Simulation summary

Compound & Case & Theory & Result \\
\hline
transition state for the gas-phase protolysis reaction IrF6 + CH3SH → Ir(CH3S)F5 + HF & S = 1/2 pathway & ωB97X-D3(BJ) & r_H–F (forming bond) 1.22 Å; Mayer's bond order for the nascent hydrogen-fluorine bond 0.34 \\
reactant complex (RC) of the protolysis GaClF2(g) + HCl(g) → GaCl2F(g) + HF(g) & spin multiplicity 1 & ωB97X-D3(BJ) & d(H–F) for the bond formed by the reaction 2.39 Å; Mayer bond index of the H-F bond that the reaction creates 0.00 \\